DFT results

compound & symmetry & system & method & remark & result \\
\hline
gas-phase dissociation Ga(SiMe3)Cl2⁻ → GaCl2 + SiMe3⁻ & - & - & ωB97M-V//ωB97X-D3(BJ) & not checked against measurements & reaction energy for dissociation at 0 K 3.44 eV \\
carbon (C) & Fd$\bar{3}$m, cubic & substitutional tungsten (W$_{C}$) & HSE06 & - & most positive thermodynamically stable charge state 2 e; q$_{min}$ (lowest stable charge state) -1 e \\
alpha-quartz SiO2 & P3221 & As on Si's site next to a vacancy of O, net spin 1 μB at charge +2 and 0 μB at charge +1, in a metastable form at charge +1 & DD-r²SCAN & it has rearranged away from the named sites; an unsure charge correction; such barriers missed their lab check, and real ones can be far lower & classical barrier for hole capture at charge state +1 (configuration-coordinate diagram) 0.46 eV; Marcus barrier for valence-band hole capture by the +1 charge state 0.30 eV \\
random zinc-blende Ga0.25Al0.75P alloy & - & - & r2SCAN & - & mean Bader charge on aluminum atoms 2.21 e; mean Bader charge on gallium atoms 0.93 e; mean Bader charge on phosphorus atoms -1.89 e \\
P-4m2 phase of Si$_3$Ge in which nitrogen substitutes for 4.17% of the silicon atoms (1.5×10²¹ dopants per cm³) & - & ordered alloy, periodic array of neutral dopants, site beside 4 Si, at the undoped r2SCAN lattice, site symmetry m, no spin-orbit coupling & LAK on r²SCAN geometries & not checked against measurements; another form is close in energy, and other methods may prefer it & CBM weight on N 0.0 %; conduction band edge spin splitting (minority minus majority) 0.017 eV \\
wet-etch step in which NH$_3$ in water breaks the Ti-O bond of the TiO$_2$ cluster model Ti(OH)$_3$-OTi(OH)$_3$ & - & extra explicit H2O: 3, etchant: 1 mol/L, path: alternative to lowest found, mechanism: metal binds incoming group first & LC-ωPBE-D3(BJ)/SMD//B3LYP-D4 & this method missed its lab check; the metal has fewer neighbors than in many solids, so may react far more easily than its film; the metal may hold too few waters; ωB97M-V's barriers on metals are below measured ones; forms with a further bridge, which can be much lower, were left out & overall free-energy barrier ΔG‡ (25 °C, largest climb from the reactants or any earlier minimum) 60.6 kJ/mol \\
gas-phase dissociative electron attachment e⁻ + SnMe3Cl → SnMe3 + Cl⁻ & - & - & B2GP-PLYP-D3(BJ)//ωB97X-D3(BJ) & not checked against measurements & thermodynamic energy threshold E$_{thr}$ at 0 K 0.73 eV \\
gas-phase oxidative addition Pt(CH3)2(cod) + HCl → PtH(CH3)2(cod)Cl & - & cod: 1,5-cyclooctadiene & PBE0-D3(BJ)//ωB97X-D3(BJ) & the same calculation in ωB97M-V missed its lab check on transition metals' reaction enthalpies; a species has a lower, rearranged form; the path may end in a higher isomer of the product & Δ$_r$H(298 K) -7.7 kJ/mol \\
amorphous InGaZnO$_4$ generated with a cooling rate of 3 K/ps & - & Zn atom (bonded to 4 O; 1.78 Å from the defect) at an O vacancy (charge 0; the missing O was bonded to 1 In, 1 Ga and 1 Zn; nearest metals Ga at 1.5 Å, Zn at 1.8 Å, In at 1.8 Å, In at 3.4 Å and Zn at 3.4 Å) & LAK on r²SCAN geometries & such values missed their lab check; a learned potential made the glass & ⁶⁷Zn quadrupolar coupling constant C_Q -13.3 MHz \\
rock salt-type ZnO:Cd (4.17% of cations) & - & 0 GPa, Zn$_{46}$Cd$_2$O$_{48}$ quasirandom supercell, single configuration & r²SCAN+rVV10 & - & mean q$_B$(Zn) 1.33 e; mean q$_B$(Cd) 1.27 e; mean q$_B$(O) -1.33 e \\
V_O with added F near the a-SiO$_2$/a-InGaZnO$_4$ interface & - & distance from interface 2 into the amorphous InGaZnO$_4$: 1.2 Å & r2SCAN & one site in one model; includes a wider rearrangement of the stack; a lower structure may be missing; not checked against measurements & binding energy E$_b$ referenced to an isolated F atom, positive for a bound state, for the Fermi level at the valence band maximum of amorphous InGaZnO$_4$ 4.22 eV; binding energy of F relative to a free F atom (positive if bound), Fermi level at midgap of amorphous InGaZnO$_4$ 4.97 eV \\
bond scission of adsorbed SiBr$_3$ that gives SiBr$_2$* and Br* on molybdenum (321) & - & - & harmonic transition-state theory on optB88-vdW//rev-vdW-DF2 & the same calculation in rev-vdW-DF2 missed its lab check on barriers; a reactant or product has no intact minimum; further bonds break past the saddle & base-10 logarithm of the forward reaction rate constant in s⁻¹ at 200 °C 11.9; base-10 logarithm of the forward reaction rate constant in s⁻¹ at 300 °C 12.0; base-10 logarithm of the forward reaction rate constant in s⁻¹ at 400 °C 12.1 \\
(100)-oriented Si slab with a 2×1 reconstruction and every dimer atom singly terminated by H & - & one impact of a neutral 25 eV Ar atom, incident along the normal, on a line that passes 0.35 Å from H 1.4 Å above the top and 0.28 Å from Si at the top, slab at 0 K, at the moment of the greatest force on the projectile & PBEsol on r²SCAN geometries & not checked against measurements; one trajectory, not a mean & P.E. w.r.t. the resting slab and a non-interacting projectile 9.95 eV \\
gas-phase dissociation HfBr(NMe2) → HfBr + NMe2 & - & - & ωB97M-V//ωB97X-D3(BJ) & not checked against measurements; the spin-orbit correction may lower a closed shell slightly too much & bond dissociation energy (BDE) at 0 K 4.06 eV \\
carbon-depositing step COH* → OH* + C* on aluminum-terminated Al$_3$Ta(110) & - & - & harmonic transition-state theory on rev-vdW-DF2 & this method missed its lab check on barriers & base-10 logarithm of the forward reaction rate constant in s⁻¹ at 200 °C 8.6; base-10 logarithm of the forward reaction rate constant in s⁻¹ at 300 °C 9.3; base-10 logarithm of the forward reaction rate constant in s⁻¹ at 400 °C 9.8 \\
amorphous In-Ga-Zn oxide (In:Ga:Zn = 1:2:1) & - & Ga atom (neighbours O at 1.80, 1.83, 1.87 and 1.96 Å; nearest metal Ga at 2.96 Å; 2.59 Å from the defect) at interstitial H (charge 0; as H on metal; nearest metals Zn at 1.6 Å, Ga at 2.6 Å, Zn at 3.2 Å, Ga at 3.4 Å and In at 3.4 Å) & LAK on r²SCAN geometries & a learned potential made the glass; the structure isn't a minimum in HSE06; the isotropic part lacks core polarization; this form is never the stable one in HSE06 & isotropic ⁶⁹Ga hyperfine interaction A$_{iso}$ -19.3 MHz; smallest-magnitude principal component of the ⁶⁹Ga HFC tensor -18.7 MHz; principal value of A(⁶⁹Ga) with the second-largest magnitude -19.2 MHz; principal ⁶⁹Ga HFCC (largest in magnitude) -19.9 MHz \\
the reaction SiCl3CH3* → CH3* + SiCl3* on Si-terminated TiSi(210) (axes b < c < a) & - & - & optB88-vdW//rev-vdW-DF2 & not checked against measurements & Δ$_r$E for separately adsorbed species -0.49 eV \\
hexagonal Mg$_2$Ni & - & geometry optimized at the r²SCAN level & r2SCAN & - & resistivity–mean free path product for transport along a, constant-λ approximation 17.1 ×10⁻¹⁶ Ω m²; ρλ along the c axis at constant λ 11.8 ×10⁻¹⁶ Ω m²; ρ·λ (constant-MFP model, with ρ taken as 3/Tr σ) 14.9 ×10⁻¹⁶ Ω m² \\
wurtzite GaN with 12.5% Zn and 12.5% Ti on the cation sublattice & - & 0 GPa, Ga$_{36}$Zn$_6$Ti$_6$N$_{48}$ quasirandom supercell, single configuration & LDA & not checked against measurements & thickness-extensional coupling factor squared, k_t² 2.7 % \\
IrCp adsorbed on Ir(111) & - & - & rev-vdW-DF2 & - & sum of net atomic Bader charges over the adsorbate 0.28 e; ΔΦ$_{ads}$ at an area of 1.03 nm² per adsorbate -1.30 eV; highest-frequency harmonic mode of the adsorbate 3162 cm-1 \\
zinc blende silicon carbide & - & carbon-site barium (Ba$_{C}$) & r²SCAN with HSE06 band edges & a further charge may be stable & most positive thermodynamically stable charge state 4 e; q$_{min}$ (lowest stable charge state) 0.00 e \\
Si$_{32}$P$_4$O$_{74}$ supercell representing PSG with Si/P = 8 & - & one Ne atom, bottleneck geometry for a single cell: centre to nearest atom of the empty glass 2.21 Å, ring composition 10 Si, 1 P and 11 O, shortest guest–glass separation Ne···O 2.41 Å & r²SCAN+rVV10 & not checked against measurements; the glass is a bond-switching model & energy barrier for permeation from the gas phase to the highest saddle point on the most favourable path through the glass 0.27 eV; energy barrier for diffusion along the easiest path through the glass (highest point minus lowest-energy site) 0.42 eV; ZPE correction to the permeation barrier 0.03 eV \\
surface reaction ZnI(ads) + H(ads) → Zn(ads) + HI(ads) on Cu(111) & - & - & optB88-vdW//rev-vdW-DF2 & the same calculation in rev-vdW-DF2 missed its lab check; a lower minimum lies just before the saddle; only an estimate, as no saddle converged & E$_{act}$ vs. separately adsorbed reactants 1.43 eV \\
La-substituted wurtzite AlN (25% cation-site substitution) & - & 0 GPa, Al$_{36}$La$_{12}$N$_{48}$ quasirandom supercell, single configuration & LDA & the same calculation in HSE06 missed its lab check & calculated energy band gap (counting any defect levels) 1.9 eV \\